## AlB2-type ScB<sub>2</sub>, Mo<sub>Sc</sub> defect, 1 of 18 replaced
r²SCAN+D3(BJ)+SOC results
remark: doubtful: it includes the strain energy of another functional's geometry
ΔE<sub>sub</sub>: 0.26 eV

## Y-Cr-Pt compound YCrPt<sub>6</sub> (space group #123), Pd<sub>Pt</sub> defect (next to 8 Pt and 4 Y), 1 of 24 replaced
r²SCAN results
ΔE<sub>sub</sub>: 0.09 eV

## Mo3Ir (space group Pm-3n), Zn substituting for Ir, 1 in 8
r²SCAN results
ΔE<sub>sub</sub>: 0.37 eV

## ScPd<sub>4</sub>As<sub>2</sub> (scandium palladium arsenide) (space group #136), Si<sub>As</sub> defect, 1 of 8 replaced
HSE06 results
ΔE<sub>sub</sub>: -0.52 eV

## Cd<sub>3</sub>ZnS<sub>4</sub> (cadmium zinc sulfide) (space group #115), Hg<sub>Cd</sub> defect (site 2 of 2), 1 of 12 replaced
PET-MAD-S 1.6 (machine-learned potential) results
ΔE<sub>sub</sub>: 1.23 eV

## Ba<sub>3</sub>SiO<sub>5</sub> (space group #140), Cd<sub>Si</sub> defect, 1 of 4 replaced
PBEsol results
ΔE<sub>sub</sub>: 10.10 eV

## In<sub>5</sub>AlP<sub>4</sub>Sb<sub>2</sub> (space group #1), Ru<sub>In</sub> defect (site 1 of 5), 1 of 20 replaced
SG4 results
remark: doubtful: it includes the strain energy of another functional's geometry
ΔE<sub>sub</sub>: 0.98 eV

## 1T-PtSe<sub>2</sub> (space group #164), Ru<sub>Pt</sub> defect, 1 of 9 replaced
r²SCAN results
remark: doubtful: it includes the strain energy of another functional's geometry
ΔE<sub>sub</sub>: 0.73 eV